DFT results

Formula; Space group; Case; Theory; Theoretical bandgap [eV]; experiment
CdZn2Be2SSe4; Imm2, No. 44; -; HSE; 3.00; -
Y4As2SbBi; P2/m, No. 10; -; r²SCAN; 0.00; -
Cr4BC; Fdd2; -; WC; 0.00; -
ScGeBiTe4; R3m; -; HSE; 1.11; -
CoZr4(0 1 0) surface; Ibam, No. 72; 6.3 Å film; r²SCAN; 0.00; -
In4Rh2IrSr; C2/m, No. 12; -; r²SCAN; 0.00; -
MgGa3; Pm-3m; (111) surface, 4.8 Å film; r2SCAN+SOC; 0.00; -
Cu3TiO4(0 1 0) surface; Cm, No. 8; 4.4 Å film; HISS; 0.00; bulk Cu3TiO4 (phase not stated): optical gap = 2.15 eV ((Ahν)^1/2 plot, UV-Vis DRS Tauc plot)